bare Cu(100), ordered monolayer of the phosphonic acid C10H6F17O3P (R-PO(OH)2 → RPO3* + H2, R = 1H,1H,2H,2H-perfluorodecyl), 2.25 molecules per nm², 1 per cell by optB88-vdW on rev-vdW-DF2 geometries (remark: not checked against measurements; noisy by about 0.05 eV) => work function Φ of the uncoated substrate 4.85 eV